{"formula": "Na2Cr2SnSe6", "sg": "C2/m", "xc": "r²SCAN", "energy above the ground-state hull [meV per atom]": 0.0, "cohesive energy of the solid [eV per atom]": 3.44, "calculated density [g/cm^3]": 4.76, "E_form (SOC) [eV per atom]": -0.931}